{"compound": "ScAlTiO5", "space_group": "P2_1/c", "method": "PET-MAD, harmonic, on a structure that the potential relaxed and DFT didn't", "frequency of the softest zone-centre optic mode with a machine-learning interatomic potential (negative when imaginary) [cm^-1]": 140, "highest Γ-point phonon frequency without LO-TO splitting (machine-learning potential) [cm^-1]": 823, "lowest phonon frequency at cell-doubling wavevectors from a machine-learning potential (negative if imaginary) [cm^-1]": 82, "MLIP minimum phonon frequency ω_min (negative if imaginary, otherwise 0) [cm^-1]": 0, "highest phonon frequency from a machine-learned interatomic potential [cm^-1]": 895, "MLIP-predicted mean phonon wavenumber [cm^-1]": 411}
{"compound": "FeGeS2", "space_group": "C222", "method": "PET-OMat, harmonic, on a structure that the potential relaxed and DFT didn't", "frequency of the softest zone-centre optic mode with a machine-learning interatomic potential (negative when imaginary) [cm^-1]": 17, "highest Γ-point phonon frequency without LO-TO splitting (machine-learning potential) [cm^-1]": 347, "lowest phonon frequency at cell-doubling wavevectors from a machine-learning potential (negative if imaginary) [cm^-1]": 9, "MLIP minimum phonon frequency ω_min (negative if imaginary, otherwise 0) [cm^-1]": 0, "highest phonon frequency from a machine-learned interatomic potential [cm^-1]": 352, "MLIP-predicted mean phonon wavenumber [cm^-1]": 194}
{"compound": "MgSi5", "space_group": "P31m", "method": "PET-MAD, harmonic, on a structure that the potential relaxed and DFT didn't", "frequency of the softest zone-centre optic mode with a machine-learning interatomic potential (negative when imaginary) [cm^-1]": 34, "highest Γ-point phonon frequency without LO-TO splitting (machine-learning potential) [cm^-1]": 507, "lowest phonon frequency at cell-doubling wavevectors from a machine-learning potential (negative if imaginary) [cm^-1]": 17, "MLIP minimum phonon frequency ω_min (negative if imaginary, otherwise 0) [cm^-1]": 0, "highest phonon frequency from a machine-learned interatomic potential [cm^-1]": 507, "MLIP-predicted mean phonon wavenumber [cm^-1]": 300}
{"compound": "LaBiSbO6", "space_group": "P2_1/c", "method": "PET-MAD, harmonic, on a structure that the potential relaxed and DFT didn't", "frequency of the softest zone-centre optic mode with a machine-learning interatomic potential (negative when imaginary) [cm^-1]": 47, "highest Γ-point phonon frequency without LO-TO splitting (machine-learning potential) [cm^-1]": 767, "lowest phonon frequency at cell-doubling wavevectors from a machine-learning potential (negative if imaginary) [cm^-1]": 32, "MLIP minimum phonon frequency ω_min (negative if imaginary, otherwise 0) [cm^-1]": 0, "highest phonon frequency from a machine-learned interatomic potential [cm^-1]": 776, "MLIP-predicted mean phonon wavenumber [cm^-1]": 327}
{"compound": "AuAl2TiS5", "space_group": "Pc", "method": "PET-MAD, harmonic, on a structure that the potential relaxed and DFT didn't", "frequency of the softest zone-centre optic mode with a machine-learning interatomic potential (negative when imaginary) [cm^-1]": -26, "highest Γ-point phonon frequency without LO-TO splitting (machine-learning potential) [cm^-1]": 564, "lowest phonon frequency at cell-doubling wavevectors from a machine-learning potential (negative if imaginary) [cm^-1]": -26, "MLIP minimum phonon frequency ω_min (negative if imaginary, otherwise 0) [cm^-1]": -26, "highest phonon frequency from a machine-learned interatomic potential [cm^-1]": 564}
{"compound": "Ti5As2", "space_group": "Pmc2_1", "method": "PET-OMat, harmonic, on a structure that the potential relaxed and DFT didn't", "frequency of the softest zone-centre optic mode with a machine-learning interatomic potential (negative when imaginary) [cm^-1]": 56, "highest Γ-point phonon frequency without LO-TO splitting (machine-learning potential) [cm^-1]": 345, "lowest phonon frequency at cell-doubling wavevectors from a machine-learning potential (negative if imaginary) [cm^-1]": 27, "MLIP minimum phonon frequency ω_min (negative if imaginary, otherwise 0) [cm^-1]": 0, "highest phonon frequency from a machine-learned interatomic potential [cm^-1]": 345, "MLIP-predicted mean phonon wavenumber [cm^-1]": 210}
{"compound": "TiTaN3", "space_group": "C2/m", "method": "PET-MAD, harmonic, on a structure that the potential relaxed and DFT didn't", "frequency of the softest zone-centre optic mode with a machine-learning interatomic potential (negative when imaginary) [cm^-1]": 89, "highest Γ-point phonon frequency without LO-TO splitting (machine-learning potential) [cm^-1]": 875, "lowest phonon frequency at cell-doubling wavevectors from a machine-learning potential (negative if imaginary) [cm^-1]": 37, "MLIP minimum phonon frequency ω_min (negative if imaginary, otherwise 0) [cm^-1]": 0, "highest phonon frequency from a machine-learned interatomic potential [cm^-1]": 905, "MLIP-predicted mean phonon wavenumber [cm^-1]": 404}
{"compound": "Sc3Si4Bi3", "space_group": "P2/m", "method": "PET-MAD, harmonic, on a structure that the potential relaxed and DFT didn't", "frequency of the softest zone-centre optic mode with a machine-learning interatomic potential (negative when imaginary) [cm^-1]": -7, "highest Γ-point phonon frequency without LO-TO splitting (machine-learning potential) [cm^-1]": 527, "lowest phonon frequency at cell-doubling wavevectors from a machine-learning potential (negative if imaginary) [cm^-1]": -7, "highest phonon frequency from a machine-learned interatomic potential [cm^-1]": 527}
{"compound": "ErZrSbO5", "space_group": "P2/c", "method": "PET-OMat, harmonic, on a structure that the potential relaxed and DFT didn't", "frequency of the softest zone-centre optic mode with a machine-learning interatomic potential (negative when imaginary) [cm^-1]": 10, "highest Γ-point phonon frequency without LO-TO splitting (machine-learning potential) [cm^-1]": 697, "lowest phonon frequency at cell-doubling wavevectors from a machine-learning potential (negative if imaginary) [cm^-1]": -9, "highest phonon frequency from a machine-learned interatomic potential [cm^-1]": 715}
{"compound": "TaF", "space_group": "P-1", "method": "PET-MAD, harmonic, on a structure that the potential relaxed and DFT didn't", "frequency of the softest zone-centre optic mode with a machine-learning interatomic potential (negative when imaginary) [cm^-1]": -7, "highest Γ-point phonon frequency without LO-TO splitting (machine-learning potential) [cm^-1]": 753, "lowest phonon frequency at cell-doubling wavevectors from a machine-learning potential (negative if imaginary) [cm^-1]": -7, "highest phonon frequency from a machine-learned interatomic potential [cm^-1]": 753}
{"compound": "MgZnBeO3", "space_group": "Cc", "method": "PET-MAD, harmonic, on a structure that the potential relaxed and DFT didn't", "frequency of the softest zone-centre optic mode with a machine-learning interatomic potential (negative when imaginary) [cm^-1]": 96, "highest Γ-point phonon frequency without LO-TO splitting (machine-learning potential) [cm^-1]": 825, "lowest phonon frequency at cell-doubling wavevectors from a machine-learning potential (negative if imaginary) [cm^-1]": 72, "MLIP minimum phonon frequency ω_min (negative if imaginary, otherwise 0) [cm^-1]": 0, "highest phonon frequency from a machine-learned interatomic potential [cm^-1]": 874, "MLIP-predicted mean phonon wavenumber [cm^-1]": 438}
{"compound": "Ba2MoN2", "space_group": "C2/m", "method": "PET-MAD, harmonic, on a structure that the potential relaxed and DFT didn't", "frequency of the softest zone-centre optic mode with a machine-learning interatomic potential (negative when imaginary) [cm^-1]": 37, "highest Γ-point phonon frequency without LO-TO splitting (machine-learning potential) [cm^-1]": 818, "lowest phonon frequency at cell-doubling wavevectors from a machine-learning potential (negative if imaginary) [cm^-1]": -9, "MLIP minimum phonon frequency ω_min (negative if imaginary, otherwise 0) [cm^-1]": -9, "highest phonon frequency from a machine-learned interatomic potential [cm^-1]": 834}